SrAg2GeS3Se (space group P1), P substituting for S (site 3 of 3), 1 in 12; PET-OMat-S+D3(BJ) (machine-learned potential); substitution energy: 1.50 eV
MgZn6Se5Te2 (space group R3m), Au substituting for Zn (site 2 of 6), 1 in 18; r2SCAN+rVV10 (remark: doubtful: it includes the strain energy of another functional's geometry); substitution energy: 1.63 eV
GeSiCSn (space group I212121, #24), N replacing C, substitution level 1/8; DFT-HSE06; substitution energy: -0.31 eV
Ir3PtGe4 (space group Pm, #6), Ru replacing Ir (site 1 of 3), substitution level 1/12; rev-vdW-DF2 (remark: doubtful: it includes the strain energy of another functional's geometry); substitution energy: 0.34 eV
Ge6SSe3Te2 (space group P1, #1), As replacing Te (site 2 of 2), substitution level 1/8; DFT-r2SCAN (remark: doubtful: it relaxed to a cell whose proportions differ from the given one's by over 8%); substitution energy: 0.37 eV
CsCl-type FeAl, Nb replacing Fe, substitution level 1/16; DFT-r2SCAN (remark: doubtful); substitution energy: -2.17 eV
HfZrPd2Cu2Al2 (space group P-4m2, #115), Si replacing Al (site 1 of 2), substitution level 1/8; DFT-PBEsol; substitution energy: 0.32 eV
VIr6Rh (space group P4/mmm, #123), W replacing vanadium, substitution level 1/4; DFT-HSE06; substitution energy: 0.67 eV
L10 NbIr, Na replacing Nb, substitution level 1/16; r2SCAN+SOC; substitution energy: 2.87 eV
MgHgSe2 (space group P1, #1), Zn replacing Hg (site 1 of 2), substitution level 1/8; DFT-PBEsol; substitution energy: -0.86 eV
TiWCoPt (space group Pmmm, #47), Ir replacing Pt, substitution level 1/8; SevenNet-l3i5 (machine-learned potential) (remark: doubtful: it relaxed to a cell whose proportions differ from the given one's by over 8%); substitution energy: 0.18 eV
Sr2SnO4 (space group Cmce, #64), W replacing Sr, substitution level 1/8; rVV10 (remark: doubtful: it includes the strain energy of another functional's geometry); substitution energy: 5.56 eV
NbGe2 (space group P6422), W substituting for Nb, 1 in 9; r2SCAN+SOC; substitution energy: 1.61 eV
cubic CdS (space group F-43m, #216), Sr replacing Cd, substitution level 1/16; DFT-r2SCAN; substitution energy: -2.41 eV
Sc3SiTe2 (space group C2/m, #12), P replacing Te (site 2 of 3), substitution level 1/12; DFT-PBEsol; substitution energy: -0.16 eV
MgZnGaAl2 (space group I4mm), Pb substituting for Mg, 1 in 5; mBEEF (remark: doubtful: it includes the strain energy of another functional's geometry); substitution energy: 0.77 eV
MnFeCo3Ni3 (space group Pmmm), Cu substituting for Mn, 1 in 4; r2SCAN+rVV10 (remark: doubtful: it includes the strain energy of another functional's geometry); substitution energy: 0.89 eV
La2AgGa10 (space group C2/m), In substituting for Ga (site 1 of 4), 1 in 40; r2SCAN+D3(BJ)-ATM (remark: doubtful: it includes the strain energy of another functional's geometry); substitution energy: 0.29 eV
ZrTe (space group P-6m2, #187), P replacing Te, substitution level 1/18; DFT-r2SCAN; substitution energy: -0.49 eV
Nb6Zn7 (space group R-3m), Ga substituting for Zn (6-fold site), 1 in 28; r2SCAN+D3(BJ)+SOC (remark: doubtful: it includes the strain energy of another functional's geometry); substitution energy: -0.61 eV
Sc3ZnO (space group P63/m, #176), N replacing O, substitution level 1/6; DFT-r2SCAN; substitution energy: 2.21 eV
Cu2SnS3 (space group Cc), Bi substituting for S (site 3 of 3), 1 in 18; DFT-HSE06; substitution energy: 2.54 eV
ReSTe (space group I-4m2, #119), Co replacing Re, substitution level 1/8; DFT-HSE06 (remark: doubtful: it includes the strain energy of another functional's geometry); substitution energy: 1.51 eV
YScN2 (space group P2/m, #10), O replacing N (site 2 of 4), substitution level 1/12; DFT-HSE06; substitution energy: -3.05 eV
TaNb2W5 (space group I4/mmm, #139), Mo replacing Ta, substitution level 1/4; DFT-PBEsol; substitution energy: 0.10 eV
MgCd2Sn3O6 (space group P1, #1), In replacing Cd (site 1 of 2), substitution level 1/4; rVV10 (remark: doubtful: it relaxed to a cell whose proportions differ from the given one's by over 8%); substitution energy: 0.42 eV
Zr3AlN (space group Cmcm), W substituting for Zr (15-fold site), 1 in 18; SOGGA; substitution energy: 1.66 eV
beta1-Cu3Al (space group Fm-3m, #225), Au replacing Al, substitution level 1/8; DFT-HSE06 (remark: doubtful); substitution energy: 0.73 eV
TlCuHfS3 (space group Cmcm, #63), Bi replacing Hf, substitution level 1/6; AM05 (remark: doubtful: it includes the strain energy of another functional's geometry); substitution energy: 4.72 eV
rock-salt CaO (space group Fm-3m, #225), Sc replacing Ca, substitution level 1/16; r2SCAN+D3(BJ)-ATM (remark: doubtful); substitution energy: 0.68 eV
delafossite CuAlO2 (space group R-3m), Re substituting for Cu, 1 in 16; DFT-HSE06; substitution energy: 3.68 eV
L21 TaCo2Al, La replacing Ta, substitution level 1/8; mBEEF (remark: doubtful: it includes the strain energy of another functional's geometry); substitution energy: 2.80 eV